Simulation summary

With LDA, we obtain for CsH2I (Pmmn) (remark: without LO-TO splitting) a highest optical phonon frequency at Γ of 4000 cm-1. Calculations on Ca4IrRh2PtSi4 (Pm) with PBEsol yield a formation energy of -0.85 eV per atom. Calculations on ordered In0.25Ga0.75S (Cm) with HSE06+D3(BJ) (remark: doubtful: it includes the strain energy of another functional's geometry) yield an excess enthalpy over a mechanical mixture of P63/mmc GaS and P63/mmc InS of 19.57 meV per atom. Calculations on the (110) surface of Y2IrNi (Fm-3m) (slab thickness = 11.9 Å) with mBEEF (remark: doubtful: it includes the strain energy of another functional's geometry) yield a specific surface energy of 1.23 J/m^2. Calculations on the (100) surface of RbCrCl3 (C2/c) (slab thickness = 12.0 Å) with PBEsol (remark: not the ground state) yield a maximum site-projected spin moment of 3.463 μB. Calculations on the (11-20) surface of AgCuF6 (R-3) (slab thickness = 7.9 Å) with PBEsol yield a specific surface energy of 0.45 J/m^2. Calculations on a substitutional Sn impurity at the vanadium site (Sn_V) in V2W3N5 (P-6m2) (1 of 8 replaced) with r2SCAN+D3(BJ) (remark: doubtful: the cells may differ in a second way, such as a distortion that only some of them made, so their differences needn't come from the stated change) yield a substitutional energy of 5.83 eV. Calculations on Mn substituting for Cr in Fe2CrCSn (P4/mmm) (25% Mn) with LDA yield a DOS near EF (about ±0.4 eV) of 0.991 states/eV per atom, a spin polarization around the Fermi energy of -23.67 %, a M_tot per cell of 10.32 μB and a maximum site-projected spin moment of 1.549 μB. Calculations on the (11-20) surface of BaRhCu2 (R3m) (slab thickness = 8.6 Å) with HSEsol+SOC yield a calculated band gap Eg of 0.00 eV. Calculations on CaPdBi (F-43m) with PET-OMat-S (machine-learned potential) (remark: without LO-TO splitting) yield a highest optical phonon frequency at Γ of 171 cm-1. With r2SCAN, we obtain for a substitutional Hf impurity at the In site (Hf_In) in delafossite AgInO2 (1 of 7 replaced) (remark: doubtful) a mean dopant–neighbour distance over the 6 closest atoms of 2.105 angstrom. With r2SCAN, we obtain for the (10-10) surface of MgScCu2 (P63/mmc) (7.6 Å film) a specific surface energy of 1.67 J/m^2. Calculations on the (101) surface of Rh5Ni4 (I4/mmm) (slab thickness = 13.2 Å) with HSE06 (remark: doubtful: it includes the strain energy of another functional's geometry) yield a specific surface energy of 1.85 J/m^2. With r2SCAN+rVV10, we obtain for a substitutional Ni impurity at the In site (Ni_In) in roquesite (CuInS2) (1 of 10 replaced) a M_tot per cell of 2.952 μB and a maximum site-projected spin moment of 1.332 μB. With PBEsol, we obtain for GaAlBSb3 (Imm2) a B0 of 64 GPa. Calculations on PtCu3 (Pm-3m) with PBEsol yield a DOS near EF (about ±0.4 eV) of 0.501 states/eV per atom. Calculations on the (11-20) surface of ZnInAsSe (R3m) (slab thickness = 4.2 Å) with HSE06 yield an electron affinity χ of 3.26 eV. Calculations on a neutral B interstitial in SrYPt2P2 (P-3m1) (24-atom cell, from the pure elements) with LDA (remark: doubtful: it includes the strain energy of another functional's geometry) yield a defect formation enthalpy ΔHf of 1.41 eV. Calculations on the (100) surface of Cd5S3Te2 (Imm2) (6.5 Å film) with HISS yield an electron affinity χ of 3.58 eV. With r2SCAN-L, we obtain for Ti5VPb2O (Cm) (remark: doubtful: it includes the strain energy of another functional's geometry) an excess enthalpy over a mechanical mixture of P-3m1 Ti6Pb2O and P-3m1 V6Pb2O of -4.606 meV per atom. With SG4, we obtain for a two-dimensional crystal of ZrTe a WF of 3.54 eV. Calculations on the (11-20) surface of Pb2TaRuO6 (R-3) (8.5 Å film) with r2SCAN yield a valence band maximum below the vacuum level of 4.93 eV. Calculations on ordered Al2Se0.5S1.5Te (Cm) with r2SCAN yield a B0 of 30 GPa. Calculations on ScZr4In5 (P4/mmm) with PET-OMat-S (machine-learned potential) (remark: without LO-TO splitting) yield a highest optical phonon frequency at Γ of 191 cm-1.